## CoCu2Al3 intermetallic [P3m1], (11-20) surface, 8.2 Å thick layer
PET-OMat-S (machine-learned potential) results
specific surface energy: 1.4 J/m^2

## ScAsTe [Pnma], (010) surface, 5.8 Å film
DFT-PBEsol results
specific surface energy: 1.1 J/m^2

## SrZn2F6 [P-31m], (11-20) surface, 5.3 Å film
DFT-PBEsol results
specific surface energy: 0.4 J/m^2

## TiZnGa intermetallic [P63/mmc], (11-20) surface, 6.3 Å thick layer
DFT-PBEsol results
specific surface energy: 1.7 J/m^2

## La6In2Al intermetallic [P-62m], (10-10) surface, 14.6 Å thick layer
DFT (LDA) results
remark: doubtful: it includes the strain energy of another functional's geometry
specific surface energy: 0.9 J/m^2

## francium manganese bromide (FrMnBr3) [P63/mmc], (10-10) surface, 13.2 Å thick layer
HSE12s results
remark: not the ground state; doubtful: it includes the strain energy of another functional's geometry
specific surface energy: 0.1 J/m^2

## scandium zirconium phosphide (ScZrP2) [P4/mmm], (110) surface, 7.9 Å thick layer
DFT-r2SCAN results
specific surface energy: 0.8 J/m^2

## calcium zinc germanide (CaZn3Ge2) [C2/m], (100) surface, 21.5 Å thick layer
HSE12s results
remark: doubtful: it includes the strain energy of another functional's geometry
specific surface energy: 0.9 J/m^2

## CaAg3In intermetallic [I4mm], (100) surface, 4.1 Å thick layer
N12 results
remark: doubtful: it includes the strain energy of another functional's geometry
specific surface energy: 0.7 J/m^2

## AgCu4 [P4/nmm], (001) surface, 17.1 Å film
DFT-r2SCAN results
remark: doubtful: this method may have relaxed the cell to another structure than the given one
specific surface energy: 1.0 J/m^2

## Sr2SbBr [R-3m], (11-20) surface, 11.9 Å thick layer
DFT-HSE06 results
specific surface energy: 0.6 J/m^2

## Al3Cu2NiHfSc2 [Amm2], (010) surface, 6.0 Å thick layer
DFT-PBEsol results
specific surface energy: 1.9 J/m^2